First-principles data

vdW-DF2 run on LiAg₃H₄F₈ (R3̄m, #166) (remark: doubtful) finished: hole mass (harmonic mean over directions) = 8.297 m_e